r²SCAN gives Ag$_2$SiTe$_3$ [Cmc2$_1$] a formation energy of -0.10 eV per atom. rVV10 gives a nanosheet of TeO$_3$ [C2/m] (1-layer-thick film) a cleavage energy of 0.30 J/m². rVV10 predicts that a sheet of Mo3Re2S10 [Cm] (1 layer) has a cleavage energy of 0.48 J/m². PET-OMat-S (machine-learned potential) predicts that a neutral cadmium-site vacancy in ordered Mg$_{0.25}$Cd$_{0.25}$Zn$_{0.5}$O [I$\bar{4}$2m] (32-atom supercell, referenced to the pure elements) (remark: doubtful: the cell, or its vacuum, may be too small for this result) has a formation energy of 4.34 eV.